First-principles data

At the r²SCAN level, Mg2Pt2Ga3 [C2/m, monoclinic] shows a mean distance from the Pt site to its 10 nearest neighbours of 2.707 Å.
According to r²SCAN, Co3PtGe4 [C2/m, monoclinic] has a mean distance from the Pt site to its 10 nearest neighbours of 2.594 Å.